Simulation summary

We ran rev-vdW-DF2 on Sb substituting for N in β-TaNO (P21/c) (1 in 16) (remark: doubtful: it includes the strain energy of another functional's geometry) and found that its ΔE_sub is 9.96 eV.

We ran GGA-PBEsol on a Cd substitutional on Ag in Ba2AgZn4Al3 (P-4m2, no. 115) (1 out of 4) and found that its density of states within about 0.4 eV of the Fermi energy is 0.546 states/eV per atom.

We ran r²SCAN+SOC on a Pb substitutional on Ga in In3GaNAs3 (P1, no. 1) (1 out of 4) (remark: doubtful: it includes the strain energy of another functional's geometry) and found that its ΔE_sub is 1.42 eV.

When a neutral Mo vacancy defect (next to 8 Mo) in TiTa2Mo5 (I4/mmm, no. 139) (32-atom cell, μi = μi(pure element)) is calculated with PET-OMAD-S (machine-learned potential), the defect formation energy is 4.38 eV.